First-principles data

At the r2SCAN+rVV10 level, CaMgVI6 in No. 149 shows a largest on-site spin moment of 2.654 Bohr magnetons.